Calculated properties

| Compound | Symmetry | System | Functional | Remark | Result |
|---|---|---|---|---|---|
| clean (100) face of silicon with p(2×2)-ordered buckled dimers | - | band of the rock of CH3 bonded to N (mixed with the rock of CH3 bonded to C; rock of CH2 bonded to C and N; the higher in wavenumber of 2 such; 3 modes per cell) at the reacting site after the step Hf(NEtMe)4 → Hf(NEtMe)3* + NEtMe*, supercell cross-section 1.2 nm² | PBEsol | the product may have lower forms | harmonic vibrational frequency (intensity-weighted average) 1177 cm^-1 |
| quartz (SiO₂) | P3₂21, No. 154 | nearest-neighbor C(Si)–As(Si) pair, charge +1, C1 symmetry, local vibrational mode: the 2nd highest of 2 | PBEsol at r2SCAN's lattice | its lab check passed, but had no case like this | wave number within the harmonic approximation 1467 cm^-1 |